First-principles data

According to DFT-PBEsol, the (111) surface of TmAl3 (space group Pm-3m) (4.8 Å film) (remark: doubtful) has a total magnetic moment per atom of 0.28 μ_B/atom.
According to r²SCAN+D3(BJ), a sheet of ThOHCl (space group R-3m) (1 layer) has an E$_{form}$ of -2.60 eV/atom.
At the DFT-PBEsol level, the (101) facet of La-Au-Al compound La$_2$Au$_2$Al (space group P4/mbm) (slab thickness = 10.8 Å) shows a theoretical E$_{gap}$ of 0.00 eV.
At the hybrid DFT (HSE06) level, a neutral Ga-on-Al antisite (site 2 of 3) in Ga3Al3PAs5 (space group P1) (24-atom cell, from the pure elements) (remark: doubtful: it includes the strain energy of another functional's geometry) shows a formation energy E$_f$ of 0.33 eV.
According to optPBE-vdW, a neutral carbon vacancy in SnSi$_6$C (space group P1) (32-atom cell, μ$_i$ = μ$_i$(pure element)) has a formation energy E$_f$ of -0.70 eV.
According to r²SCAN+SOC, Cd substituting for Nb in NbAs (space group I41md) (1 in 18) (remark: doubtful) has a substitution energy E$_{sub}$ of 3.41 eV.
At the hybrid DFT (HSE06) level, Mg$_8$N$_4$HF$_3$ (space group R$\bar{3}$m) shows a median of the optical transition energies of 9.019 eV.
At the DFT (r2SCAN) level, the Ga$_5$NP$_4$ (100) surface (space group Imm2) (slab thickness = 3.7 Å) shows an electron affinity of 3.63 eV.
At the DFT-PBEsol level, Pt substituting for Ti in C54 TiSi2 (space group Fddd) (1 in 12) shows a mean density of states in a window of roughly ±0.4 eV centred on E$_F$ of 0.350 states/eV per atom.
At the DD-r²SCANH level, orthorhombic zirconium(IV) molybdate shows a theoretical E$_{gap}$ of 5.80 eV.
According to DFT-PBEsol, neutral antisite gold on the lanthanum sublattice in La-Au-Zn compound La$_2$Au$_3$Zn$_6$ (space group P31m) (33-atom cell, μ$_i$ = μ$_i$(pure element)) (remark: doubtful) has a formation energy E$_f$ of 2.25 eV.
At the r²SCAN+rVV10 level, an aluminum substitutional on cobalt in La-Co-Bi compound La$_3$CoBi (space group R$\bar{3}$m) (1 out of 7) shows a substitution energy E$_{sub}$ of 2.07 eV.
According to DFT (r2SCAN), the MgAs$_2$O$_6$ (11$\bar{2}$0) surface (space group P$\bar{3}$1m) (slab thickness = 7.2 Å) has a valence band maximum below the vacuum level of 7.95 eV.
According to MACE-MPA-0 (machine-learned potential), an isolated sheet of Mo$_2$Se$_3$Te (space group Pm) (1-layer slab) (remark: doubtful: it includes the strain energy of another functional's geometry) has an E$_{form}$ of -0.52 eV/atom.
According to hybrid DFT (HSE06), Te substituting for As in Rb2SnAs2 (space group Ibam) (1 in 12) has a lattice parameter a of 7.578 Å, a unit-cell edge length b of 14.19 Å, a lattice constant c of 7.046 Å, an average distance from the dopant site to its 2 nearest neighbors of 3.056 Å and a relative change in mean atomic volume of 2.079 %.
According to hybrid DFT (HSE06), CuGa$_2$PS$_2$ (space group I$\bar{4}$m2) has a volume of 19.5 Å³ per atom.
At the DFT (r2SCAN) level, the (010) facet of lanthanum chromium sulfide LaCrS$_3$ (space group Pnma) (slab thickness = 3.8 Å) shows a total magnetic moment per atom of 0.60 μ_B/atom.
According to rVV10, an isolated sheet of In$_4$Se$_3$S (space group Pm) (1-layer slab) has an energy of cleavage of 0.32 J/m2.
According to r²SCAN+D3(BJ), an isolated sheet of CuBiSeTe (space group R$\bar{3}$m) (1-layer slab) has an electron affinity of 4.48 eV.
According to HSE06+D3(BJ), a sheet of GeBiTe3 (space group P-31m) (1 layer) has a valence band maximum below the vacuum level of 5.64 eV.
At the DFT (r2SCAN) level, Cd$_2$Hg$_3$STe$_4$ (space group Cm) shows a volume of 33.3 Å³ per atom.
According to DFT-PBEsol, a neutral aluminum vacancy in scandium aluminum nitride Sc$_3$AlN$_2$ (space group P6$_3$/mmc) (48-atom cell, μ$_i$ = μ$_i$(pure element)) has a formation energy E$_f$ of 2.12 eV.
At the vdW-DF-cx level, cubic barium metastannate (space group Pm$\bar{3}$m) shows a theoretical maximum gap around the Fermi energy of 0.766 eV and a theoretical electronic gap between occupied and empty levels of 0.766 eV. As measured, BaSnO3 (Pm-3m) has a band gap of 3.1 eV (perovskite).
According to DFT-PBEsol, a (101)-oriented slab of Zr-Ti-Zn compound Zr$_2$TiZn$_3$ (around 12 Å thick, {310} surface in the parent cubic setting) has a work function of 4.00 eV.